{"compound": "amorphous Ga-Zn oxide (Ga:Zn = 2:1)", "system": "O atom (neighbours Ga at 1.79 Å (which has 4 O), Ga at 1.82 Å (4 O), Zn at 2.10 Å (5 O); 3.01 Å from the defect) at an O vacancy (charge +2; the missing O was bonded to 3 Ga; nearest metals Ga at 2.0 Å, Ga at 2.5 Å, Ga at 3.1 Å, Ga at 3.5 Å and Ga at 3.5 Å), 1 eV broadening, energy scale calibrated to ZnO's measured peak", "method": "r2SCAN with half a core hole", "remark": "not checked against measurements; a learned potential made the glass", "O K-edge absorption cross section at the 1st of 3 peaks [Mb]": 1.04, "X-ray absorption cross-section σ at the 2nd of 3 O K-edge peaks [Mb]": 1.20, "O K-edge NEXAFS cross section at the 3rd of 3 maxima [Mb]": 0.41}
{"compound": "a-InGaZnO₄ obtained at a quenching rate of 3 K ps⁻¹", "system": "O atom (of a hydroxyl; neighbours Zn at 2.01 Å (which has 4 O), Zn at 2.03 Å (4 O), In at 2.19 Å (6 O); H at 1.004 Å; 1.0 Å from the defect) at interstitial H (charge +1; as a hydroxyl; nearest metals Zn at 2.4 Å, Zn at 2.4 Å, In at 2.6 Å, Zn at 2.7 Å and In at 2.9 Å), 1 eV broadening, energies calibrated against the measured ZnO peak", "method": "r2SCAN with half a core hole", "remark": "not checked against measurements; a learned potential made the glass", "peak photoabsorption cross section in the single-peaked O K-edge spectrum [Mb]": 1.55}
{"compound": "amorphous In-Ga oxide (In:Ga = 1:2)", "system": "O atom (neighbours Ga at 1.80 Å (which has 4 O), In at 2.02 Å (6 O), In at 2.22 Å (7 O)), defect-free, quenched sample 7, 1 eV broadening, energy scale calibrated to ZnO's measured peak", "method": "LAK with a full core hole on r2SCAN geometries", "remark": "not checked against measurements; a learned potential made the glass", "O K-edge absorption cross section at the 1st of 3 peaks [Mb]": 0.89, "X-ray absorption cross-section σ at the 2nd of 3 O K-edge peaks [Mb]": 0.75, "O K-edge NEXAFS cross section at the 3rd of 3 maxima [Mb]": 0.63}
{"compound": "amorphous InGaZnO_x (In/Ga/Zn molar ratio 3/2/1)", "system": "O atom (neighbours Ga at 1.83 Å (which has 4 O), Zn at 2.13 Å (6 O), In at 2.23 Å (5 O), In at 2.29 Å (6 O)), melt-quench model no. 5, without defects, 1 eV smearing, energy calibration from the experimental ZnO peak position", "method": "LAK with a full core hole on r2SCAN geometries", "remark": "not checked against measurements; a learned potential made the glass", "O K-edge absorption cross section at the 1st of 2 peaks [Mb]": 0.86, "X-ray absorption cross-section σ at the 2nd of 2 O K-edge peaks [Mb]": 0.98}